{"compound": "Li₂K₂P₂O₇", "space_group": "C2/c", "method": "r2SCAN meta-GGA", "heat of formation [eV/atom]": -2.52}
{"compound": "NaCO₂Cl", "space_group": "C2/m", "method": "r2SCAN meta-GGA", "hull distance [meV atom⁻¹]": 39, "atomization energy per atom [eV/atom]": 4.75, "density [g/cm³]": 1.85}
{"compound": "Ga₂Cu₄Mg₃", "space_group": "C2/m", "method": "r2SCAN meta-GGA", "mean Bader effective charge Q_B of Mg [e]": 1.56, "mean Bader effective charge Q_B of Cu [e]": -0.92, "mean Bader effective charge Q_B of Ga [e]": -0.50}
{"compound": "Rb2PbSeS", "space_group": "P21/m", "method": "r²SCAN+rVV10", "Bader volume averaged over Rb sites [Å3]": 29.6, "Bader volume averaged over Pb sites [Å3]": 29.0, "Bader volume averaged over Se sites [Å3]": 44.6, "Bader volume averaged over S sites [Å3]": 39.8}
{"compound": "V₃AsN", "space_group": "Cmcm", "method": "r2SCAN meta-GGA", "mean Bader effective charge Q_B of V [e]": 1.07, "mean Bader effective charge Q_B of As [e]": -1.47, "mean Bader effective charge Q_B of N [e]": -1.75}
{"compound": "Pt₆CrMo", "space_group": "P4/mmm", "method": "r2SCAN meta-GGA", "L* value": 83, "CIE a*": -2, "color parameter b*": -2, "C*": 2}
{"compound": "C₁₅H₈OCl₄", "space_group": "P1", "method": "r²SCAN+rVV10 shifted to the HSE06 gap", "RI (long-wavelength limit)": 1.94, "electronic dielectric constant": 3.78, "589 nm refractive index": 2.08, "optical anisotropy Δn in the long-wavelength limit": 0.584, "refractive-index anisotropy at 589 nm": 0.810, "energy at which direct absorption first reaches 1 per micrometre [eV]": 3.09}
{"compound": "Ba2La2O5", "space_group": "Pnma", "method": "r2SCAN meta-GGA", "electron DOS mass m_de [m_0]": 0.58, "conduction band effective density of states N_c at 300 K [cm^-3]": 1.1e+19, "energy separation between the two lowest conduction bands [eV]": 0.17, "effective mass (holes) [m_0]": 1.2, "hole density-of-states effective mass [m_0]": 12, "N_v at 300 K [cm^-3]": 1.1e+21}
{"compound": "cesium thallium trichloride", "space_group": "I4/m", "method": "r²SCAN+rVV10 shifted to the HSE06 gap", "RI (long-wavelength limit)": 1.99, "electronic dielectric constant": 3.98, "589 nm refractive index": 2.40, "optical anisotropy Δn in the long-wavelength limit": 0.034, "refractive-index anisotropy at 589 nm": 0.095, "energy at which direct absorption first reaches 1 per micrometre [eV]": 2.38}
{"compound": "Ag₈Cu", "space_group": "I4/mmm", "method": "r2SCAN meta-GGA", "absorption cross section per particle volume (C_abs/V) for a small sphere immersed in water, 400 to 700 nm [μm²/μm³]": 50, "absorption cross section per particle volume (C_abs/V) for a small sphere immersed in water, 700 to 1350 nm [μm²/μm³]": 0.41}
{"compound": "RaMg2H6", "space_group": "P4/mmm", "method": "r2SCAN meta-GGA", "hole effective mass in the ab plane [m_0]": 0.53, "hole effective mass along the c axis [m_0]": 14}
{"compound": "Ag₃Sc₃Ge₂Si", "space_group": "P6̄2m", "method": "r2SCAN meta-GGA", "shear modulus G [GPa]": 64.2, "E [GPa]": 160, "Poisson's coefficient ν": 0.25, "density [g/cm³]": 6.45, "bulk modulus [GPa]": 105, "A_U": 0.05}
{"compound": "GaRb₅Cl₆", "space_group": "C2/m", "method": "r²SCAN + SOC", "E_g (r2SCAN+SOC) [eV]": 4.64}
{"compound": "ordered Ga₀.₈₇₅Al₀.₁₂₅P", "space_group": "F4̄3m", "method": "r2SCAN meta-GGA", "bulk elastic modulus [GPa]": 88}
{"compound": "Gd₂AsCl₂", "space_group": "P3̄m1", "method": "r²SCAN+rVV10", "principal EFG component V_zz at the Gd site [×10²¹ V/m²]": 2.19, "η_Q(Gd)": 0.00, "abs(C_Q) for Gd [MHz]": 67.2, "frequency of the uppermost Gd NQR line [MHz]": 33.6, "principal EFG component V_zz at the As site [×10²¹ V/m²]": 0.76, "η_Q(As)": 0.00}
{"compound": "IrNaIO₆", "space_group": "P312", "method": "r2SCAN meta-GGA", "mean Bader effective charge Q_B of Na [e]": 0.91, "mean Bader effective charge Q_B of Ir [e]": 1.88, "mean Bader effective charge Q_B of I [e]": 3.33, "mean Bader effective charge Q_B of O [e]": -1.02}
{"compound": "NbSiAs", "space_group": "P4/nmm", "method": "r2SCAN meta-GGA", "unscreened Drude plasma energy [eV]": 2.26, "smallest principal Drude plasma energy ħω_p [eV]": 2.17, "lowest plasmon energy ħω_pl [eV]": 20.55, "solar absorptivity of the opaque material [%]": 51, "visible light transmission (VLT) through a 10 nm film [%]": 20, "width of the hyperbolic frequency range [eV]": 0.00}
{"compound": "Ir₂FeMn", "space_group": "P4/mmm", "method": "r2SCAN meta-GGA", "interband imaginary permittivity ε″ at 0.5 eV": 31, "interband imaginary permittivity ε″ at 0.75 eV": 33, "interband imaginary permittivity ε″ at 1 eV": 41, "interband imaginary permittivity ε″ at 1.25 eV": 41, "interband imaginary permittivity ε″ at 1.5 eV": 42, "interband imaginary permittivity ε″ at 2 eV": 50}
{"compound": "AuRu₄Hf₅", "space_group": "P4/mmm", "method": "r2SCAN meta-GGA", "ρλ along the worst axis [×10⁻¹⁶ Ω m²]": 29.6}
{"compound": "RbOCN", "space_group": "Ima2", "method": "r2SCAN meta-GGA", "mean Bader effective charge Q_B of Rb [e]": 0.89, "mean Bader effective charge Q_B of C [e]": 1.93, "mean Bader effective charge Q_B of O [e]": -1.32, "mean Bader effective charge Q_B of N [e]": -1.50}
{"compound": "BaPd3Sb", "space_group": "Imma", "method": "r2SCAN meta-GGA", "N(E_F) [per eV per atom]": 0.34}
{"compound": "InAg₂Ca₂", "space_group": "P4/mbm", "method": "r2SCAN meta-GGA", "bulk elastic modulus [GPa]": 45}
{"compound": "ScIn2Sn", "space_group": "P4/mmm", "method": "r2SCAN meta-GGA", "Sc 3d partial density of states at the Fermi level per eV per Sc atom": 0.67, "In 5s partial density of states at the Fermi level per eV per In atom": 0.087, "In 5p partial density of states at the Fermi level per eV per In atom": 0.27, "Sn 5s partial density of states at the Fermi level per eV per Sn atom": 0.091, "Sn 5p partial density of states at the Fermi level per eV per Sn atom": 0.24}
{"compound": "CaSrN", "space_group": "C2/m", "method": "r²SCAN+rVV10", "mean Bader effective charge Q_B of Sr [e]": 1.17, "mean Bader effective charge Q_B of Ca [e]": 0.87, "mean Bader effective charge Q_B of N [e]": -2.04}